First-principles data

Formula  Case  Functional  Remark  Lowest segregation energy E_seg,min with respect to the most stable solute site in bulk Rh (negative if bound) [eV]
O at the Σ9 (114)[1-10] symmetric tilt grain boundary in fcc Rh  GB solute coverage = 0.82 atoms nm⁻²  PBEsol  the same calculation in r2SCAN missed its lab check  -1.30